First-principles data

transition-state theory on ωB97M-V//r2SCAN+rVV10 gives tetrakis(dimethylamido)molybdenum adsorbed on model SiOCH: methylated a-SiO$_2$, 2.8 Si-CH$_3$ nm⁻², 1.4 OH nm⁻² (1.45 nm² surface unit cell) (remark: not checked against measurements; one patch of a glass that a learned potential made; the slab may have a lower form) an Arrhenius E$_a$ for molecular desorption at 250 °C of 0.83 eV, a log10 of the molecular desorption rate constant in s⁻¹ at 150 °C of 8.6, a log10 of the molecular desorption rate constant in s⁻¹ at 250 °C of 10.5, a log10 of the molecular desorption rate constant in s⁻¹ at 350 °C of 11.8 and a log10 of the molecular desorption rate constant in s⁻¹ at 450 °C of 12.7.

DFT-HSE06 gives a missing silicon atom (VSi) in zinc-blende SiGe (chemically ordered alloy, defect charge +1, spin state S = 1/2, approximate point group C3v) (remark: sensitive to the k-mesh) a combined contribution of all germanium atoms to the net spin magnetisation of 0.72 electrons and a combined contribution of all silicon atoms to the net spin magnetisation of 0.28 electrons.

ωB97M-V/SMD//B3LYP-D4 gives the aqueous cleavage of the Ti-N bond of Ti(NH2)3-NHTi(NH2)3 (a cluster model of a nitrogen-rich nitride of Ti) by HCl (explicit solvation by 3 extra waters, 1 molar etchant in preassociated form, direct channel, not via an adduct) (remark: this method missed its lab check; includes the metal's uptake of water; the metal may hold too few waters; forms with a further bridge, which can be much lower, were left out) a reactant-complex free energy at 25 °C, referenced to the free reactants of -294.9 kJ mol⁻¹, a transition-state free energy relative to infinitely separated reactants at 25 °C (Ti–Cl bond forms as Ti–N bond breaks) of -237.6 kJ mol⁻¹ and a Gibbs energy ΔG of the post-reactive complex relative to the reactants at infinite separation (25 °C) of -285.2 kJ mol⁻¹.

LDA on r2SCAN geometries predicts that the coherent twin on (111) whose composition plane is an anion layer in TiC [Fm$\bar{3}$m] (remark: not checked against measurements) has a fault energy per unit area of 1860 mJ/m².

r2SCAN+rVV10 predicts that Au/H/Si(100)-(2×1) (single Au adatom, one H per dimer atom) (remark: this method missed its lab check on metal adatoms) has an adsorption energy referenced to the isolated gas-phase atom (negative if bound) of -2.392 eV.

DFT-HSE06 predicts that D022 VNi$_3$ [I4/mmm] (r2SCAN-relaxed structure) has a Sharvin conductance per unit area through the (001) plane of 0.564 ×10¹⁵ S/m², a Sharvin conductance per unit area through the (100) plane of 0.593 ×10¹⁵ S/m², a Sharvin conductance per unit area through the (110) plane of 0.638 ×10¹⁵ S/m², a Sharvin conductance per unit area through the (101) plane of 0.587 ×10¹⁵ S/m² and a Sharvin conductance per unit area through the (111) plane of 0.629 ×10¹⁵ S/m².

DFT-PBEsol predicts that a step running parallel to [010] on Al-terminated (100) terraces of NiAl [Pm$\bar{3}$m] (unreconstructed single-layer step, vicinal (501) surface, terrace width 14.3 Å, most stable edge termination in PBEsol at mid-range chemical potentials, lowest-coordinated atom 8-fold Al, deficit of 0.5 Al atoms per period relative to bulk plus terraces) (remark: the same calculation in r2SCAN+rVV10 missed its lab check; not converged with the slab's thickness or the k-mesh) has a step energy per repeat unit at the midpoint of the pure-element chemical potential limits of 24 meV, a step formation energy β per unit length (chemical potentials halfway between the elemental limits) of 8.3 meV/Å, a ledge energy per edge period in equilibrium with a pure nickel reservoir of -316 meV and a ledge energy per edge period in equilibrium with a pure aluminum reservoir of 363 meV.

r2SCAN+rVV10//rev-vdW-DF2 predicts that Al(C$_2$H$_5$)$_2$Cl/γ-TiAl(110) (Al-terminated) (remark: the same calculation in rev-vdW-DF2 missed its lab check on binding energies; some starts fell apart, so it may be short-lived; the slab's lower magnetic state isn't used) has an adsorption free energy in the harmonic approximation at 200 °C and 10 Pa of -0.25 eV, an adsorption free energy in the harmonic approximation at 300 °C and 10 Pa of 0.03 eV and an adsorption free energy in the harmonic approximation at 400 °C and 10 Pa of 0.32 eV.

harmonic transition-state theory on rev-vdW-DF2 predicts that the reaction MoO(OH)Cl2* + H* → MoOCl2* + H2O* on Mo(321) (remark: this method missed its lab check on barriers; only an estimate, as no saddle converged; further bonds break past the saddle) has a log10(k$_f$/s⁻¹) at 200 °C, per site at unit coverages of -4.8, a log10(k$_f$/s⁻¹) at 300 °C, per site at unit coverages of -1.5, a log10(k$_f$/s⁻¹) at 400 °C, per site at unit coverages of 0.9 and a log10 k$_b$ (s⁻¹ per site, unit coverages) at 300 °C of 9.6.

r2SCAN on HSE06 geometries gives a missing zinc atom neighboring hydrogen at an interstitial site (v$_{Zn}$–H$_{i}$) in InGaZnO$_4$ [P2/m] (Ga and Zn ordered in rows, charge 0, spin 1/2, about C1 symmetry, nucleus: Ga with 4 O at 1.82 to 1.88 Å, 2.69 Å from the atom with the most spin) (remark: this charge is never the stable one; the isotropic part lacks core polarization; in a test radical the isotropic part was over 25% off the all-electron value) an A$_{iso}$(⁶⁹Ga) of -32.9 MHz and an axial hyperfine coupling constant b of ⁶⁹Ga (with A∥ = a + 2b) of 0.39 MHz.

optB88-vdW//rev-vdW-DF2 gives the reaction CH3NC(CH3)O* + O* → CH3C(O)NCH2* + OH* on Ru(10-15) (remark: the same calculation in rev-vdW-DF2 missed its lab check) an activation barrier from reactants adsorbed at infinite separation of 1.82 eV.

scalar-relativistic r2SCAN predicts that an isolated neutral Rb–W atom pair (zero of energy at infinitely separated atoms, lowest electronic state obtained) (remark: not checked against measurements; lacks spin-orbit coupling, which matters here) has a pair interaction energy at an interatomic distance of 1.1 Å of 146.3 eV, a pair interaction energy at an interatomic distance of 1.2 Å of 96.00 eV, a pair interaction energy at an interatomic distance of 1.3 Å of 63.63 eV, a pair interaction energy at an interatomic distance of 1.4 Å of 42.51 eV, a pair interaction energy at an interatomic distance of 1.5 Å of 28.63 eV and a pair interaction energy at an interatomic distance of 1.6 Å of 19.45 eV.

PBEsol on rescaled r2SCAN geometries gives migration of the fluorine interstitial in TiSi [Pnma] (remark: not checked against measurements) a migration barrier for 3D diffusion without ZPE correction of 1.55 eV and a ZPE-corrected 3D migration barrier (ZPE from r2SCAN) of 1.54 eV.

ωB97M-V//r2SCAN+rVV10 predicts that the reaction BCl3(g) + H* → BCl2* + HCl(g) (exchange with a surface group; the two bonds swap partners) at a surface Ge atom on hydrogen-covered germanium (110) surface (surface cell area 1.36 nm²) (remark: not checked against measurements) has a barrier height referenced to the adsorbed state of 2.03 eV, a saddle-point energy relative to the separated reactants of 1.70 eV, a reverse activation energy from the adsorbed products of 1.16 eV and an overall reaction barrier, maximum energy rise from any state to a subsequent state, including product desorption of 2.03 eV.

RPBE-D3//r2SCAN+rVV10 predicts that RuO$_4$ adsorbate on a clean Cu$_2$O(111) substrate (adsorbed as the whole molecule, 0.81 per square nanometre) (remark: not checked against measurements; partly dissociated, with a bond stretched by over 18%; a bond of the surface opens) has an adsorption energy (negative if bound) of -1.04 eV.

HSE06 on r2SCAN geometries gives migration of the tungsten interstitial in Mo$_2$C [Pbcn] (a < c < b) (remark: not checked against measurements; a lower path may be missing; a hybrid on so coarse a k-mesh is unreliable in a metal) an activation energy for migration within the (001) plane of 1.02 eV.